Si(110)–SiO2 interface, Si atom (bonded to 2 O at 1.64 to 1.67 Å and 2 Si at 2.33 to 2.38 Å; 2.4 Å from the defect's centre; 0.8 Å into the Si from the interface) at a Si vacancy (charge -1; spin moment 1 μB; 1.0 Å into the Si from the interface) in a stack; PBEsol ΔSCF on HSE06 geometries (remark: atoms' shifts narrowly missed their lab check; one small model of the interface; the frozen core made Si's shifts 12% too large in test molecules); Si 2p ΔBE (initial-state part, ref. mean BE inside the Si without the defect) 0.61 eV; contribution of final-state effects to ΔE_B(Si 2p), measured from the mean E_B inside the Si without the defect 0.63 eV